First-principles data

[HSE] Cd₃Cu (P4/mmm): calculated band gap = 0.00 eV
[SevenNet-l3i5 (machine-learned potential)] TiNiAl₄ (Amm2): shear modulus (Hill average) = 32.63 GPa, Young's modulus (Hill average) = 89.74 GPa, Poisson's ratio (Hill average) = 0.375, longitudinal speed of sound in a polycrystal = 6.376 km/s, transverse speed of sound in a polycrystal = 2.852 km/s, elastic Debye temperature = 390.2 K
[SevenNet-0+D3(BJ) (machine-learned potential)] SrCaCdAsP (Cmc2₁): volume = 25.0 Å³/atom
[AFQMC] boron antimonide (P4₂/mnm): cohesive energy = 4.013 eV/atom